Crystal  Space group  System  Theory  Remark  Result
K₂PtSi₂  P3̄m1  (112̄0) facet, 11.5 Å thick film  r²SCAN  doubtful: the cells may differ in a second way, such as a distortion that only some of them made, so their differences needn't come from the stated change  surface energy per unit area 0.19 J/m²
PbSnS₂  Amm2  (010) facet, 10.3 Å thick film  r²SCAN  -  surface energy per unit area 0.37 J/m²
PbSi₂C₃  P6₃mc  neutral lead-site vacancy, relative to the pure elements, supercell of 36 atoms  SevenNet-0+D3(BJ) (machine-learned potential)  -  energy of formation -2.85 eV
AlGa₂P₂As  Imm2  nitrogen on the phosphorus site (next to 2 Al and 2 Ga), 1 out of 10  HSE06@PBE  -  calculated largest gap near E_F 1.746 eV; calculated gap between the highest occupied and lowest unoccupied levels 1.746 eV
BaRhAgAs₂  I4̄m2  (100) facet, 6.7 Å thick film  GGA-PBE  -  surface energy per unit area 0.54 J/m²
Sc₂InAlN₄  C2/m  -  GGA-PBE  -  static dielectric constant 47.4
ScAu₂  I4/mmm  -  GGA-PBEsol  -  electronic DOS in a window of about ±0.2 eV centered on the Fermi energy 0.351 states/eV per atom; ⟨v_F⟩ 5.756 10⁵ m/s
In₃Se₂S  -  freestanding sheet  r²SCAN  -  ionization potential 6.39 eV